Simulation summary

Formula & Space group & System & Method & Remark & Result & experimental value \\
\hline
intermetallic FeCo10Ni & Pmm2 & - & HSE06 & doubtful: the cell isn't fully relaxed & DOS near E_F (about ±0.4 eV) 0.325 states/eV per atom; spin polarization near E_F -25.22 %; largest local magnetic moment (spin contribution) 3.260 μ_B & - \\
intermetallic HfNi4Au & F-43m & cobalt substitutional on nickel, 1 out of 16 & HSE06 & - & DOS near E_F (about ±0.4 eV) 0.386 states/eV per atom; spin polarization near E_F -7.06 %; net spin magnetic moment per cell 6.964 μ_B; largest local magnetic moment (spin contribution) 2.033 μ_B & - \\
Ga2InTlPd8Nb4 & Fmmm & - & AM05 & - & calculated electronic band gap 0.00 eV & - \\
RbCuO2 (rubidium copper oxide) & Cmcm & (100) face, 4.9 Å thick film & HSE06 & - & calculated minimum direct band gap 3.474 eV & - \\
AgAlTe2 & I-42d & Ta substituting for Al, 1 in 8 & HSE06 & - & calculated widest DOS gap near the Fermi level E_F 1.153 eV; calculated energy separation between the highest filled and lowest empty states 1.153 eV; net spin magnetic moment per cell 2 μ_B; largest local magnetic moment (spin contribution) 1.335 μ_B & undoped AgAlTe2 (chalcopyrite, I-42d): band gap = 2.2 eV \\
V2Pd & P4/nmm & (100) surface, 5.9 Å film & PBEsol & - & DOS near E_F (about ±0.2 eV) 1.270 states/eV per atom; spin polarization near E_F -1.21 %; largest local magnetic moment (spin contribution) 1.083 μ_B & - \\
intermetallic Co2PdNi3(100) surface & C2/m & 8.2 Å thick film & PBEsol & - & work function Φ 5.15 eV & - \\
CaNbB4 (calcium niobium boride) & - & film with its surfaces parallel to the (11-20) planes, thickness ≈ 8 Å, Ba substituted for the outermost Ca & HSE06 & - & calculated electronic band gap 0.00 eV & - \\
Sr6Sb3O2 & I4/mmm & - & HSE06 & - & DOS near E_F (about ±0.4 eV) 0.498 states/eV per atom & - \\
intermetallic Au2Al & - & film with its surfaces parallel to the (001) planes, thickness ≈ 11 Å, Cu substituted for the outermost Au & WC+SOC & - & DOS near E_F (about ±0.2 eV) 0.277 states/eV per atom & - \\
CuPdSrAsSb & Cmme & germanium substitutional on arsenic, 1 out of 6 & PET-MAD-S 1.6 (machine-learned potential) & - & substitution energy E_sub 0.42 eV & - \\
intermetallic W4Mn(100) surface & I4/m & 6.9 Å thick film & r²SCAN+rVV10 & - & DOS near E_F (about ±0.2 eV) 0.722 states/eV per atom; spin polarization near E_F -8.01 %; largest local magnetic moment (spin contribution) 3.664 μ_B & - \\
ordered PbS0.5Se0.5 & Cm & - & PBEsol & - & shear modulus (VRH average) 31.15 GPa; E_Hill 78.94 GPa; Voigt-Reuss-Hill Poisson ratio ν_VRH 0.267 & - \\
Sr2Au4AgSn3 & P-4m2 & neutral Au vacancy (site 2 of 3), 30-atom cell & r2SCAN & - & average outward displacement of the defect's nearest neighbors -0.125 Å; maximum change in position of a host atom 0.127 Å & - \\
Cu3Au-type Pt3Ti & - & zinc substitutional on titanium, 1 out of 8 & PBEsol & doubtful & substitution energy E_sub 1.13 eV & - \\
BaSn2O3 (barium tin oxide) & C2/c & (110) face, 5.0 Å thick film & HISS+SOC & - & calculated electronic band gap 2.78 eV & - \\